Computed values

Hf2CuAs4 (hafnium copper arsenide) in P-4m2, tetragonal, neutral copper vacancy (VCu), pure-element reservoirs, 28-atom supercell; PBEsol; defect formation enthalpy ΔH_f: 0.42 eV
Ca3SnF2 in Cmcm, neutral F vacancy, 24-atom cell, from the pure elements; LDA (remark: doubtful: it includes the strain energy of another functional's geometry); defect formation enthalpy ΔH_f: 6.75 eV
Zr3V2C5 (zirconium vanadium carbide) in C2/m, monoclinic, neutral zirconium-on-vanadium antisite defect (Zr_{V}), pure-element reservoirs, 30-atom supercell; HSE06 (remark: doubtful: it includes the strain energy of another functional's geometry); defect formation enthalpy ΔH_f: -1.38 eV
ScAl2 in Cmmm, neutral Al interstitial, 72-atom cell, Al-rich; HSE06 (remark: doubtful: it includes the strain energy of another functional's geometry); defect formation enthalpy ΔH_f: 2.85 eV
Nb-Au-Zn compound NbAu2Zn3 in P4/mmm, tetragonal, neutral zinc vacancy (VZn) (next to 8 Au and 4 Zn), pure-element reservoirs, 24-atom supercell; r2SCAN-L (remark: doubtful: it includes the strain energy of another functional's geometry); defect formation enthalpy ΔH_f: 0.35 eV
Ga8P7As in P1, neutral As-on-P antisite (site 4 of 7), 32-atom cell, from the pure elements; PBEsol; defect formation enthalpy ΔH_f: 0.22 eV
Mg2Zn5Te7 (magnesium zinc telluride) in Imm2, orthorhombic, neutral zinc vacancy (VZn) (site 2 of 3), pure-element reservoirs, 28-atom supercell; HSE06 (remark: doubtful: it includes the strain energy of another functional's geometry); defect formation enthalpy ΔH_f: 3.30 eV
NbMoS2Se2 in P-6m2, hexagonal, neutral sulfur-on-molybdenum antisite defect (SMo), pure-element reservoirs, 24-atom supercell; LDA (remark: doubtful: it includes the strain energy of another functional's geometry); defect formation enthalpy ΔH_f: 4.02 eV